Simulation summary

formula	symmetry	case	functional	remark	result
alpha-gallium nitride	-	oxygen atom occupying a nitrogen lattice site complexed with an iron atom occupying a gallium lattice site, charge 0, spin 2, about Cs symmetry, nucleus: O with 3 Ga at 1.96 to 1.98 Å and 1 Fe at 2.20 Å, part of the defect, 2.2 Å from the atom with the most spin	PBEsol on HSE06 geometries	-	isotropic ¹⁷O hyperfine coupling a -8.75 MHz; axial ¹⁷O hyperfine coupling b (A∥ = a + 2b) -1.74 MHz; quadrupole coupling eQVzz/h of ¹⁷O 2.52 MHz; net spin on the atom (in its Voronoi cell) 0.059 electrons
copper (Cu)	Fm-3m	cleavage fracture on a (100) plane decorated with Al_Cu substitutional defects, aluminum sheet concentration 3.92/nm², equivalent to 1 in every 4 primitive planar cells, neutral supercell, split at an interlayer distance of 1.79 Å and then relaxed, Al on the exposed face	DFT-r2SCAN	-	work function (of the face with Al) 4.5 eV
hydroxylated α-Al₂O₃ (0001) with a bridging OH density of 15.3 nm⁻²	-	reaction O-H* + O-Al(iBu)2* → (O)2Al(iBu)* + isobutane (later ligand exchange; following O-H* + Al(iBu)3 → O-Al(iBu)2* + isobutane; the grafted Al is bonded to one O and one OH of the surface), simulation cell of area 1.37 nm²	r²SCAN+rVV10	not checked against measurements	reaction energy (to the separated products) 0.37 eV; reaction energy (to the separated products, at the best site found) -1.51 eV; reaction energy (to the adsorbed products, before desorption) -0.03 eV; desorption energy of the gaseous product 0.41 eV
splitting of surface-bound N(CH₃)₂ into adsorbed CH₃NCH₂ and one hydrogen adatom on the silicon-terminated (110) face of Mo₃Si precovered with 11.8 oxygen atoms per square nanometer	-	A = 1.35 nm²	optB88-vdW//rev-vdW-DF2	the same calculation in rev-vdW-DF2 missed its lab check on clean surfaces' barriers; the surface itself rearranges; the layer has a lower arrangement that the search missed	activation barrier from the adsorbed reactant 1.01 eV
Al substituting for Si at the coincidence CoSi₂–bilayer graphene interface (Si-terminated CoSi₂(111))	-	energetically most stable site, solute density 1 per 1.10 nm², commensurate at 3:7 surface cells, rotated through 10.9°, graphene lattice strained by 0.1% and 0.1%	r²SCAN+rVV10	an idealized interface, with no sites tried inside the graphene	shortest Al-Co distance from the solute 2.37 Å; shortest Al-Si distance from the solute 2.63 Å; Bader charge of the Al solute 2.22 e; Voronoi volume of the Al solute 13.8 Å³
HCOOH* → HCOO* + H* on Mo(321) precovered with 3.0 (CH₃)₃CN/nm²	-	A = 1.67 nm²	optB88-vdW//rev-vdW-DF2	not checked against measurements; the layer rearranges into a lower form than its reference; the layer rearranges into a higher form than its reference, and a lower one may exist; the layer has a lower arrangement that the search missed; the search may have missed a lower arrangement of the layer	reaction energy (each species adsorbed separately) -1.80 eV
F-terminated Ge(111) with one F per top-layer Ge atom	-	etch step (*Ge)3GeF + HCl(g) → (*Ge)2GeClF + *GeH (HCl breaking the Ge-Ge back bond), cell area 1.25 nm²	transition-state theory on RPBE//r²SCAN+rVV10	r2SCAN+rVV10 missed its lab check on barriers	log10 of the rate of crossing the barrier in s⁻¹ (from the gas at 1 Torr, per free site, 25 °C) -29.7; log10 of the rate of crossing the barrier in s⁻¹ (from the gas at 1 Torr, per free site, 250 °C) -15.8; log10 of the rate of crossing the barrier in s⁻¹ (from the gas at 1 Torr, per free site, 600 °C) -8.3
Si vacancy with added 2 H near the interface of HfO2/SiO2 on Si0.75Ge0.25(001) strained to Si	-	depth 3.1 Å in Si₀.₇₅Ge₀.₂₅ from interface 1, upper Si₀.₇₅Ge₀.₂₅(001)/SiO₂ interface	DFT-HSE06	one site in one model; a nearby site is lower; a lower state of another sort isn't counted; not checked against measurements	binding energy (positive if bound) relative to 2 free H atoms (charge -1 before and after) 6.04 eV